## GeHfSi₃Ti (C2, #5)
PET-OMat-S (machine-learned potential) results
softest optical mode frequency at q = 0 (negative if unstable): 125.8 cm⁻¹